Calculated properties

Calculations on Ga$_2$MnNb$_6$ (P$\bar{6}$2m) with DFT (r2SCAN) yield a Mn magnetic moment of 1.27 μB.

Calculations on K3Mn2GeCl9 (P-3m1) with r2SCAN+U+rVV10 yield a heat of formation of -1.72 eV/atom.

Calculations on Ba2Au3ZnSn4 (P-4m2) with DFT (r2SCAN) yield an imaginary part of the interband dielectric function at 3 eV of 13 and an imaginary part of the interband dielectric function at 5 eV of 6.1.

Calculations on B$_4$Ir$_3$Pd$_2$Y$_2$ (Fmmm) with DFT (r2SCAN) yield an imaginary part of the interband dielectric function at 3 eV of 8.6 and an imaginary part of the interband dielectric function at 5 eV of 8.9.

With r2SCAN+U, we obtain for BH$_5$NO$_9$P$_2$V (P2$_1$/c) an elastic stiffness constant C$_{46}$ of 22.9 GPa.

With DFT (r2SCAN), we obtain for NbRhZn (P6$_3$/mmc) a heat of formation of -0.41 eV/atom.

With hybrid DFT (HSE06), we obtain for LiInTeSe (Cc) a calculated VBM–CBM gap of 2.26 eV.

Calculations on CsF$_6$RhSr (Imma) with DFT (r2SCAN) yield an electron band mass of 2.10 m0.

With r2SCAN+U, we obtain for Ca2AlTiO5 (Cc) a magnetic moment per atom of 0.11 μB/atom.

Calculations on the Mössbauer signal from 193Ir nuclei in IrMo$_2$Ti$_8$ (C2/m) with DFT (r2SCAN) yield an Ir IS vs. Ir metal of 1.95 mm/s.

With DFT (r2SCAN), we obtain for Ba$_3$LaO$_9$Sb$_2$ (P$\bar{3}$m1) a 5s orbital population per Sb atom (occupied states) of 0.9, a normalized first moment of the occupied Sb 5s projected density of states about E$_F$ of -9.21 eV, a 5p orbital population per Sb atom (occupied states) of 1.2, a normalized first moment of the occupied Sb 5p projected density of states about E$_F$ of -6.83 eV, a 2p orbital population per O atom (occupied states) of 5.0 and a normalized first moment of the occupied O 2p projected density of states about E$_F$ of -4.74 eV.

Calculations on PdSe$_2$Ti$_6$ (P$\bar{6}$2m) with DFT (r2SCAN) yield a principal EFG component V$_{zz}$ at the Se site of -2.38 ×10²¹ V/m² and a quadrupole asymmetry parameter for selenium of 0.00.

Calculations on Ni$_2$O$_4$Sr (P2$_1$/m) with r2SCAN+U yield a bulk modulus K of 129 GPa.

Calculations on B$_4$CuO$_{10}$Tm$_2$ (P2$_1$/c) with r2SCAN+U yield a magnetic moment at the copper sites with 4f moments omitted of 0.71 μB.

With DFT (r2SCAN), we obtain for NiPd$_2$Ta (Pmmn) a ρλ along the worst axis of 23.9 ×10⁻¹⁶ Ω m².

With DFT (r2SCAN), we obtain for Er$_2$N$_7$P$_3$ (P$\bar{4}$2$_1$m) (remark: 4f levels left out) a calculated smallest direct band-gap energy E$_g$,dir of 4.46 eV.